Calculations on Ge(N) in Ga2Al2NP3 (C2, monoclinic) (1 of 4 replaced) with PW91 (remark: doubtful) yield a net spin moment of the cell of 0.003 μB and a largest spin moment on one atom of 0.000 μB.
With DFT-PBE, we obtain for As(Se) (site 1 of 4) in Ga2Se2S (P1, triclinic) (dopant: As, 8.33%) (remark: doubtful: the moment doesn't fit the electron count, so bands are partly filled on this k-mesh) a net spin moment of the cell of 0.698 μB and a largest spin moment on one atom of 0.075 μB.
Calculations on neutral Mg(i) in niningerite (magnesium monosulfide) (54 atoms/cell) with PBE+D3(BJ) (remark: doubtful: the moment doesn't fit the electron count, so bands are partly filled on this k-mesh) yield a net spin moment of the cell of 1.249 μB and a largest spin moment on one atom of 0.036 μB.
With DFT-PBE, we obtain for N(O) in LaOH (P4/nmm, tetragonal) (dopant: N, 6.25%) a net spin moment of the cell of 0.999 μB and a largest spin moment on one atom of 0.432 μB.
Calculations on neutral V(Nb) in trigonal lithium metaniobate (40 atoms/cell) with DFT-PBE yield a net spin moment of the cell of 5 μB and a largest spin moment on one atom of 1.020 μB.
With DFT-PBEsol, we obtain for a neutral Al-on-Cu antisite in CuInAlO4 (R3m) (28-atom cell) a net spin moment of the cell of 2 μB and a largest spin moment on one atom of 0.463 μB.
With DFT-r2SCAN, we obtain for Hf substituting for Ta in Li2TaNbO6 (R3) (1 in 4) a net spin moment of the cell of 1 μB and a largest spin moment on one atom of 0.110 μB.
With DFT-PBE, we obtain for neutral V(Nb) in 2H-LiNbS2 (P63/mmc, hexagonal) (32 atoms/cell) (remark: doubtful) a net spin moment of the cell of 0.001 μB and a largest spin moment on one atom of 0.000 μB.
Calculations on neutral V(Mg) in ordered Mg0.5Cd0.5F2 (P4/mmm, tetragonal) (24 atoms/cell) with DFT-PBEsol yield a net spin moment of the cell of 1.964 μB and a largest spin moment on one atom of 0.101 μB.
With DFT-PBEsol, we obtain for In substituting for Ge (site 1 of 3) in GeSi3 (Pm) (1 in 6) (remark: doubtful) a net spin moment of the cell of 0.169 μB and a largest spin moment on one atom of 0.015 μB.
Calculations on neutral Te(Ga) (site 3 of 3) in a sheet of GaTe (gallium monotelluride) (36 atoms/cell) with DFT-PBE yield a net spin moment of the cell of 1 μB and a largest spin moment on one atom of 0.166 μB.
With DFT-PBEsol, we obtain for Hg(Ga) in ScCu2GaO4 (P-3m1, trigonal) (1 of 4 replaced) a net spin moment of the cell of 0.998 μB and a largest spin moment on one atom of 0.087 μB.
With WC, we obtain for Cl(O) (next to 2 Ti) in orthorhombic barium titanium oxide (dopant: Cl, 8.33%) (remark: doubtful) a net spin moment of the cell of 0.234 μB and a largest spin moment on one atom of 0.079 μB.
With DFT-PBE, we obtain for I(S) (site 1 of 5) in ordered Mg0.8Cd0.2S (R3m, rhombohedral) (dopant: I, 20%) (remark: doubtful) a net spin moment of the cell of 0.225 μB and a largest spin moment on one atom of 0.023 μB.
Calculations on F(O) (next to 1 Ti) in ordered BaZr0.5Ti0.5O3 (P4mm, tetragonal) (1 of 24 replaced) with DFT-r2SCAN (remark: doubtful) yield a net spin moment of the cell of 0.333 μB and a largest spin moment on one atom of 0.047 μB.
Calculations on N(O) (site 2 of 3) in monoclinic indium digermanate (dopant: N, 7.14%) with DFT-PBE yield a net spin moment of the cell of 1 μB.
With rSCAN, we obtain for neutral V(Bi) in Na3BiSe4 (I-43m, cubic) (32 atoms/cell) (remark: doubtful) a net spin moment of the cell of 0.000 μB and a largest spin moment on one atom of 0.000 μB.
Calculations on P(O) (next to 1 Sc and 2 Ta) in ScTaO4 (scandium orthotantalate) (Cmmm, orthorhombic) (-3% biaxial strain in the (100) plane ({110} in the parent tetragonal cell), 1/16 doping) with DFT-PBEsol yield a net spin moment of the cell of 1 μB and a largest spin moment on one atom of 0.301 μB.
With TPSS, we obtain for a neutral Cs interstitial in hexagonal CsMgCl3 (P63/mmc) (30-atom cell) a net spin moment of the cell of 1 μB and a largest spin moment on one atom of 0.131 μB.
Calculations on neutral V(Si) in willemite-II trisilicon tetranitride (I-43d, cubic) (28 atoms/cell) with DFT (LDA) yield a net spin moment of the cell of 4 μB and a largest spin moment on one atom of 0.409 μB.
With DFT-PBE, we obtain for As(S) in CaS (calcium monosulfide) (R-3m, rhombohedral) (biaxial ε_∥ = +1.2% on (111), doping level 1/16) a net spin moment of the cell of 0.996 μB and a largest spin moment on one atom of 0.305 μB.
With DFT-HSE06, we obtain for As(Te) (6-fold site) in a sheet of Sc2Te3 (scandium sesquitelluride) (dopant: As, 8.33%) (remark: doubtful) a net spin moment of the cell of 0.000 μB and a largest spin moment on one atom of 0.000 μB.
Calculations on Cl(O) in normal spinel dimagnesium titanate (dopant: Cl, 12.5%) with DFT-PBE yield a net spin moment of the cell of 1 μB and a largest spin moment on one atom of 0.396 μB.
With TPSS, we obtain for a neutral Ta vacancy (site 2 of 2) in LiAgTa2O6 (R3) (40-atom cell) a net spin moment of the cell of 1 μB and a largest spin moment on one atom of 0.351 μB.
Calculations on As(S) (site 5 of 7) in ordered W0.5Mo0.5S1.75Te0.25 (P3m1, trigonal) (1 of 21 replaced) with HSEsol (remark: doubtful) yield a net spin moment of the cell of 0.111 μB and a largest spin moment on one atom of 0.018 μB.
Calculations on neutral V(Al) in ScInAlN3 (P3m1, trigonal) (24 atoms/cell) with DFT (LDA) (remark: doubtful: the moment doesn't fit the electron count, so bands are partly filled on this k-mesh) yield a net spin moment of the cell of 1.173 μB and a largest spin moment on one atom of 0.247 μB.
With PBEsol+D3(BJ), we obtain for neutral V(Zn) in ordered Mg0.5Zn0.5O (R3m, rhombohedral) (28 atoms/cell) a net spin moment of the cell of 2 μB and a largest spin moment on one atom of 0.335 μB.
With DFT-PBEsol, we obtain for a neutral Al vacancy (site 1 of 4) in Al6As3SbP2 (Cm) (36-atom cell) (remark: doubtful) a net spin moment of the cell of 0.332 μB and a largest spin moment on one atom of 0.056 μB.
Calculations on Cl(O) (next to 1 Sn and 1 Zr) in Ba2ZrSnO6 (P4/mmm, tetragonal) (1 of 24 replaced) with DFT-PBEsol (remark: doubtful) yield a net spin moment of the cell of 0.169 μB and a largest spin moment on one atom of 0.008 μB.
Calculations on a neutral Al vacancy (4-fold site) in Al4GeO8 (C2/m) (26-atom cell) with DFT (LDA) yield a net spin moment of the cell of 3 μB and a largest spin moment on one atom of 0.564 μB.
With DFT-PBEsol, we obtain for La substituting for Th in ThGeO4 (I41/amd) (1 in 6) (remark: doubtful) a net spin moment of the cell of 0.337 μB and a largest spin moment on one atom of 0.063 μB.
Calculations on neutral Li(i) in ordered In0.25Ga0.25Al0.5P (P3m1, trigonal) (32 atoms/cell) with DFT-PBE (remark: doubtful) yield a net spin moment of the cell of 0.421 μB and a largest spin moment on one atom of 0.011 μB.